Calculated properties

## magnesium aluminate spinel, Zr substitutional on Al
DD-RSH-CAM results
remark: less sure for a partly filled d or f shell; the host's gap may be too wide; this method missed its lab check
transition level above valence band (+1/0): 7.12 eV
transition level below conduction band (+1/0): 2.11 eV
transition level above valence band (0/-1): 8.19 eV
transition level below conduction band (0/-1): 1.05 eV
transition level above valence band (-1/-2): 8.83 eV
transition level below conduction band (-1/-2): 0.40 eV

## Si<sub>0.5</sub>Ge<sub>0.5</sub>(100) surface with every dimer capped by OH at Si and H at Ge, on alternating sides of the row, reaction O-H* + SiH3(NiPr2) → O-SiH3* + HNiPr2 (first ligand exchange), periodic surface cell, 1.22 nm²
rev-vdW-DF2//r2SCAN+rVV10 results
remark: not checked against measurements; one random arrangement of the alloy
adsorption energy before reaction (negative if bound): -0.68 eV
reaction energy (from the separated reactants to the separated products): -0.80 eV
reaction energy (from the separated reactants to the adsorbed products, before desorption): -1.10 eV
desorption energy of the gaseous product: 0.30 eV

## Cl at the coincidence interface of Cu(111) with two sheets of 2H-MoS2, substituting on the most open Cu site, one solute atom per 1.04 nm², matched at 19:12 surface cells, rotated by 6.6°, MoS<sub>2</sub> strained by -0.2% and -0.2%
r2SCAN+rVV10 results
remark: not checked against measurements; an idealized interface, with no sites tried inside the MoS2
segregation energy from a substitutional site in bulk Cu (negative if bound): -1.42 eV

## the reaction SiH3CH3* → SiH2CH3* + H* on Si-terminated IrSi(011) (axes b < a < c) precovered with 8.9 CH3 per nm², 1.57 nm² cell
RPBE//rev-vdW-DF2 results
remark: the layer has a lower arrangement that the search missed; counts from the reactant's rearranged layer; the top may be too high, as its layer is in a higher form than the reactant's
reverse activation barrier from the separately adsorbed products: 2.79 eV
energy of the transition state relative to the gas-phase reactant: 3.12 eV

## HfO2 in Pca21, Mg on Hf's site, net spin 0 μB at charge 0 and 1 μB at charge -1
r2SCAN + one-dimensional multiphonon theory with HSE06 coupling results
remark: one charge is never the lowest (negative U); one vibration describes it poorly; other routes probably dominate; such values missed their lab check badly, and real capture can be far faster
direct multiphonon capture cross-section at 300 K (hole capture at charge -1): 4.7e-22 cm²

## B substituting for Si at the Σ5 (310)[001] symmetric tilt grain boundary in diamond-cubic Si, substituting for Si 1.7 Å from the boundary plane, charge -1, one solute atom per 0.94 nm²
r²SCAN results
remark: not checked against measurements; no finite-size charge correction
segregation energy from a substitutional site in bulk Si (negative if bound): 0.20 eV

## monoclinic ZrO<sub>2</sub>(-111) bearing 4.5 bridging OH per nm² (hydroxylated), reaction O-H* + Zr(NEt2)4 → O-Zr(NEt2)3* + HNEt2 (first ligand exchange), slab area 1.33 nm² per cell
r2SCAN+rVV10 results
remark: not checked against measurements; includes a rearrangement after desorption
desorption energy of the gaseous product: -0.03 eV

## solid Bi(C7H14NS2)3 (C7H14NS2 has SMILES CCCCN(CC)C(=S)[S-]), P-1 phase, molecular solid, 2 formula units in each primitive cell
rev-vdW-DF2 results
lowest optical phonon wavenumber at Γ: 28 cm-1